Formula & Space group & Theory & Energy of formation [eV/atom] & measured \\
\hline
CdI2-type GeI2 & P-3m1 & r²SCAN+rVV10 & -0.31 & formation enthalpy = -92 kJ/mol (298 K) \\